Simulation summary

Crystal	Symmetry	Case	Method	Remark	Electron effective mass m* [m_0]
HfGeO4	I41/amd	-	HSE	-	0.46
K4Pd2H6BrCl	Imm2	-	GGA-PBEsol	doubtful	0.66
rhombohedral HfS₂	R3̄m	atomically thin sheet, 4L	rVV10	-	0.44
ZnN6	C2	-	GGA-PBEsol	doubtful	1.35
monoclinic Zr₂TiS₄Se₂	Cm	-	EV93	doubtful	0.75
monoclinic CrAlSe₃	P2₁/m	atomically thin sheet, 1 monolayer	HSE	-	0.89
monoclinic LaScO₃	P2₁/m	-	HISS+SOC	-	0.71
Y5BiSc2O12	P1	-	GGA-PBEsol	-	1.65